{"formula": "6H-SiC", "sg": "P6₃mc", "experimental value": "refractive index 2.7 (6H)", "xc": "HSE06 hybrid DFT", "threshold energy for strong absorption (10 per micrometer) [eV]": 5.689, "R(589 nm) [%]": 18.48, "refractive index at a wavelength of 589 nm": 2.508, "extinction coefficient at 589 nm": 0.000, "refractive index at a wavelength of 193 nm": 3.633, "extinction coefficient at 193 nm": 0.491}
{"formula": "aluminum gallium oxide (Al₃GaO₄)", "sg": "C2", "case": "biaxially strained by +2% in the (001) plane", "xc": "HSE12", "threshold energy for strong absorption (10 per micrometer) [eV]": 4.045, "R(589 nm) [%]": 11.04, "refractive index at a wavelength of 589 nm": 1.995, "extinction coefficient at 589 nm": 0.000, "refractive index at a wavelength of 193 nm": 1.864, "extinction coefficient at 193 nm": 0.815}
{"formula": "LaBi₂O₄Cl", "sg": "P4/mmm", "case": "biaxially strained by +0.5% in the (001) plane", "xc": "HISS", "threshold energy for strong absorption (10 per micrometer) [eV]": 4.424, "R(589 nm) [%]": 14.43, "refractive index at a wavelength of 589 nm": 2.225, "extinction coefficient at 589 nm": 0.000, "refractive index at a wavelength of 193 nm": 2.868, "extinction coefficient at 193 nm": 1.037}
{"formula": "TlCaF3", "sg": "Pm-3m", "xc": "r2SCAN meta-GGA", "threshold energy for strong absorption (10 per micrometer) [eV]": 5.129, "R(589 nm) [%]": 7.187, "refractive index at a wavelength of 589 nm": 1.733, "extinction coefficient at 589 nm": 0.000, "refractive index at a wavelength of 193 nm": 2.153, "extinction coefficient at 193 nm": 0.903}
{"formula": "HfZrTiPtS8", "sg": "P2/m", "xc": "SOGGA11", "threshold energy for strong absorption (10 per micrometer) [eV]": 1.382, "R(589 nm) [%]": 44.16, "refractive index at a wavelength of 589 nm": 3.445, "extinction coefficient at 589 nm": 2.218, "refractive index at a wavelength of 193 nm": 1.786, "extinction coefficient at 193 nm": 1.630}
{"formula": "Al₂SeSCl₂", "sg": "Pm", "case": "uniaxial strain ∥ [010]: -1.2%", "xc": "r²SCAN+D3(BJ)", "threshold energy for strong absorption (10 per micrometer) [eV]": 5.012, "R(589 nm) [%]": 12.23, "refractive index at a wavelength of 589 nm": 2.076, "extinction coefficient at 589 nm": 0.000, "refractive index at a wavelength of 193 nm": 2.776, "extinction coefficient at 193 nm": 1.573}
{"formula": "AsAlNSb", "sg": "P3m1", "xc": "r2SCAN meta-GGA", "threshold energy for strong absorption (10 per micrometer) [eV]": 1.070, "R(589 nm) [%]": 47.81, "extinction coefficient at 589 nm": 2.556, "refractive index at a wavelength of 193 nm": 1.154, "extinction coefficient at 193 nm": 2.279}
{"formula": "GaAlSTeSe", "sg": "P1", "case": "biaxially strained by -0.5% in the (100) plane", "xc": "GGA-PBEsol", "threshold energy for strong absorption (10 per micrometer) [eV]": 2.401, "R(589 nm) [%]": 30.71, "refractive index at a wavelength of 589 nm": 3.482, "extinction coefficient at 589 nm": 0.113, "refractive index at a wavelength of 193 nm": 1.645, "extinction coefficient at 193 nm": 2.322}
{"formula": "cadmium mercury sulfide (Cd₃HgS₄)", "sg": "Amm2", "case": "biaxially strained by +0.75% in the (010) plane", "xc": "mBJ", "threshold energy for strong absorption (10 per micrometer) [eV]": 3.090, "R(589 nm) [%]": 17.44, "refractive index at a wavelength of 589 nm": 2.433, "extinction coefficient at 589 nm": 0.042, "refractive index at a wavelength of 193 nm": 2.173, "extinction coefficient at 193 nm": 1.138}
{"formula": "AgAlGeS₄", "sg": "I4̄", "case": "uniaxial strain ∥ [001]: +1%", "xc": "SCAN0", "threshold energy for strong absorption (10 per micrometer) [eV]": 4.401, "R(589 nm) [%]": 16.76, "refractive index at a wavelength of 589 nm": 2.386, "extinction coefficient at 589 nm": 0.000, "refractive index at a wavelength of 193 nm": 2.935, "extinction coefficient at 193 nm": 1.213}
{"formula": "chalcopyrite-type CuPN₂", "xc": "MS0", "threshold energy for strong absorption (10 per micrometer) [eV]": 3.416, "R(589 nm) [%]": 19.57, "refractive index at a wavelength of 589 nm": 2.587, "extinction coefficient at 589 nm": 0.000, "refractive index at a wavelength of 193 nm": 2.148, "extinction coefficient at 193 nm": 1.025}
{"formula": "scandium gallium oxide (Sc₃GaO₆)", "sg": "R3", "xc": "GW (G0W0 from r²SCAN)", "threshold energy for strong absorption (10 per micrometer) [eV]": 6.929, "R(589 nm) [%]": 10.49, "refractive index at a wavelength of 589 nm": 1.958, "extinction coefficient at 589 nm": 0.000, "refractive index at a wavelength of 193 nm": 2.462, "extinction coefficient at 193 nm": 0.000}
{"formula": "NiAs-type BaO", "case": "-2.4% equibiaxial strain in (112̄0), other strain components zero", "experimental value": "unstrained BaO (Fm-3m): refractive index 1.98 (at 589.3 nm, 293 K)", "xc": "HSE06 hybrid DFT", "threshold energy for strong absorption (10 per micrometer) [eV]": 5.175, "R(589 nm) [%]": 11.14, "refractive index at a wavelength of 589 nm": 2.002, "extinction coefficient at 589 nm": 0.000, "refractive index at a wavelength of 193 nm": 2.565, "extinction coefficient at 193 nm": 0.747}
{"formula": "barium lead telluride (BaPb₂Te₃)", "sg": "P3̄m1", "case": "biaxially strained by +1% in the (0001) plane", "xc": "r2SCAN meta-GGA", "threshold energy for strong absorption (10 per micrometer) [eV]": 2.118, "R(589 nm) [%]": 44.24, "refractive index at a wavelength of 589 nm": 4.935, "extinction coefficient at 589 nm": 0.427, "refractive index at a wavelength of 193 nm": 1.074, "extinction coefficient at 193 nm": 1.105}
{"formula": "2H-WTe₂", "case": "under 3 GPa pressure", "xc": "rev-vdW-DF2", "threshold energy for strong absorption (10 per micrometer) [eV]": 1.379, "R(589 nm) [%]": 47.81, "refractive index at a wavelength of 589 nm": 4.922, "extinction coefficient at 589 nm": 1.629, "refractive index at a wavelength of 193 nm": 1.662, "extinction coefficient at 193 nm": 2.279}
{"formula": "calcium copper indium sulfide (CaCu₃InS₄)", "sg": "Ama2", "xc": "r²SCANh", "threshold energy for strong absorption (10 per micrometer) [eV]": 2.735, "R(589 nm) [%]": 24.62, "refractive index at a wavelength of 589 nm": 2.966, "extinction coefficient at 589 nm": 0.087, "refractive index at a wavelength of 193 nm": 2.398, "extinction coefficient at 193 nm": 1.533}
{"formula": "strontium magnesium oxide (SrMgO₄)", "sg": "C2", "xc": "HSE06 hybrid DFT", "threshold energy for strong absorption (10 per micrometer) [eV]": 5.661, "R(589 nm) [%]": 6.634, "refractive index at a wavelength of 589 nm": 1.694, "extinction coefficient at 589 nm": 0.000, "refractive index at a wavelength of 193 nm": 1.930, "extinction coefficient at 193 nm": 0.203}
{"formula": "Ge₂Sn₂S₃Te", "sg": "Cm", "xc": "HSE06 hybrid DFT", "threshold energy for strong absorption (10 per micrometer) [eV]": 0.600, "R(589 nm) [%]": 60.34, "refractive index at a wavelength of 589 nm": 5.642, "extinction coefficient at 589 nm": 3.577, "refractive index at a wavelength of 193 nm": 1.163, "extinction coefficient at 193 nm": 2.075}
{"formula": "magnesium lead zinc telluride (Mg₂PbZnTe₄)", "sg": "Pm", "case": "uniaxial strain ∥ [100]: +0.5%", "xc": "GW (G0W0 from PBEsol)", "threshold energy for strong absorption (10 per micrometer) [eV]": 2.543, "R(589 nm) [%]": 27.02, "refractive index at a wavelength of 589 nm": 3.165, "extinction coefficient at 589 nm": 0.006, "refractive index at a wavelength of 193 nm": 1.727, "extinction coefficient at 193 nm": 2.154}
{"formula": "Hf₄Pt₄AlInSb₂", "sg": "I4̄", "xc": "HSE06 hybrid DFT", "threshold energy for strong absorption (10 per micrometer) [eV]": 2.280, "R(589 nm) [%]": 40.53, "refractive index at a wavelength of 589 nm": 4.486, "extinction coefficient at 589 nm": 0.279, "refractive index at a wavelength of 193 nm": 2.173, "extinction coefficient at 193 nm": 1.891}
{"formula": "BaNiTe₂O₈", "sg": "R3̄", "xc": "HSE06 hybrid DFT", "threshold energy for strong absorption (10 per micrometer) [eV]": 4.107, "R(589 nm) [%]": 10.86, "refractive index at a wavelength of 589 nm": 1.983, "extinction coefficient at 589 nm": 0.000, "refractive index at a wavelength of 193 nm": 1.997, "extinction coefficient at 193 nm": 0.660}
{"formula": "scandium selenide (Sc₂Se₃)", "sg": "Pnma", "xc": "r²SCAN+rVV10", "threshold energy for strong absorption (10 per micrometer) [eV]": 1.713, "R(589 nm) [%]": 35.69, "refractive index at a wavelength of 589 nm": 3.851, "extinction coefficient at 193 nm": 1.695}
{"formula": "PoBiBr", "sg": "P3m1", "case": "+2% uniaxial strain along [11-20]", "xc": "HSE06+D3", "threshold energy for strong absorption (10 per micrometer) [eV]": 2.164, "R(589 nm) [%]": 35.91, "refractive index at a wavelength of 589 nm": 3.944, "extinction coefficient at 589 nm": 0.415, "refractive index at a wavelength of 193 nm": 0.624, "extinction coefficient at 193 nm": 1.640}
{"formula": "high-pressure clinoenstatite (MgSiO₃)", "experimental value": "MgSiO3 (enstatite (orthorhombic)): refractive index 1.65 (at 589 nm, single value)", "xc": "r2SCAN meta-GGA", "threshold energy for strong absorption (10 per micrometer) [eV]": 7.257, "R(589 nm) [%]": 6.150, "refractive index at a wavelength of 589 nm": 1.659, "extinction coefficient at 589 nm": 0.000, "refractive index at a wavelength of 193 nm": 1.887, "extinction coefficient at 193 nm": 0.043}
{"formula": "SiH₄", "sg": "C2/c", "case": "under 2 GPa pressure", "xc": "HSE06+D3", "threshold energy for strong absorption (10 per micrometer) [eV]": 7.709, "R(589 nm) [%]": 6.348, "refractive index at a wavelength of 589 nm": 1.674, "extinction coefficient at 589 nm": 0.000, "refractive index at a wavelength of 193 nm": 2.022, "extinction coefficient at 193 nm": 0.000}
{"formula": "hafnium zirconium selenide (HfZrSe₆)", "sg": "Pm", "xc": "r²SCAN+D3(BJ)", "threshold energy for strong absorption (10 per micrometer) [eV]": 1.736, "R(589 nm) [%]": 32.47, "refractive index at a wavelength of 589 nm": 3.513, "extinction coefficient at 589 nm": 0.664, "refractive index at a wavelength of 193 nm": 1.848, "extinction coefficient at 193 nm": 2.082}
{"formula": "lanthanum molybdenum nitride (LaMoN₃)", "sg": "Ama2", "xc": "GGA-PBEsol", "threshold energy for strong absorption (10 per micrometer) [eV]": 2.002, "R(589 nm) [%]": 34.63, "refractive index at a wavelength of 589 nm": 3.739, "extinction coefficient at 589 nm": 0.649, "refractive index at a wavelength of 193 nm": 2.043, "extinction coefficient at 193 nm": 1.705}
{"formula": "Mg₂SnSiAs₄", "sg": "I4̄", "case": "biaxially strained by -1% in the (100) plane", "xc": "HSE06 hybrid DFT", "threshold energy for strong absorption (10 per micrometer) [eV]": 2.678, "R(589 nm) [%]": 29.87, "refractive index at a wavelength of 589 nm": 3.409, "extinction coefficient at 589 nm": 0.073, "refractive index at a wavelength of 193 nm": 1.797, "extinction coefficient at 193 nm": 2.388}
{"formula": "MgZnBiSbN₄", "sg": "Pc", "xc": "mTASK", "threshold energy for strong absorption (10 per micrometer) [eV]": 2.443, "R(589 nm) [%]": 24.97, "refractive index at a wavelength of 589 nm": 2.998, "extinction coefficient at 589 nm": 0.002, "refractive index at a wavelength of 193 nm": 2.138, "extinction coefficient at 193 nm": 1.259}
{"formula": "H₈TiN₂F₆", "sg": "P3̄m1", "case": "under 2 GPa pressure", "xc": "HSE06+D3", "threshold energy for strong absorption (10 per micrometer) [eV]": 7.334, "R(589 nm) [%]": 4.151, "refractive index at a wavelength of 589 nm": 1.512, "extinction coefficient at 589 nm": 0.000, "refractive index at a wavelength of 193 nm": 1.720, "extinction coefficient at 193 nm": 0.000}
{"formula": "Cu₂B₂S₃Se", "sg": "Pc", "case": "uniaxial strain ∥ [100]: -1.5%", "xc": "GGA-PBEsol", "threshold energy for strong absorption (10 per micrometer) [eV]": 2.718, "R(589 nm) [%]": 30.92, "refractive index at a wavelength of 589 nm": 3.504, "extinction coefficient at 589 nm": 0.036, "refractive index at a wavelength of 193 nm": 2.673, "extinction coefficient at 193 nm": 1.569}
{"formula": "anatase TiO2", "sg": "I41/amd", "case": "-1.5% uniaxial strain along [100], other dimensions held", "experimental value": "unstrained TiO2 (anatase, I41/amd): refractive index 2.56 (single crystal, at 589 nm, natural mineral)", "xc": "r2SCAN meta-GGA", "threshold energy for strong absorption (10 per micrometer) [eV]": 3.450, "refractive index at a wavelength of 589 nm": 2.622, "extinction coefficient at 589 nm": 0.000, "refractive index at a wavelength of 193 nm": 1.886}